- Cu2InAlSe3S in P1, #1: r2SCAN meta-GGA hydrogenic donor ionization energy ED 16.4 meV, donor Bohr radius 41.6 Å, effective static dielectric constant seen by a point charge 10.5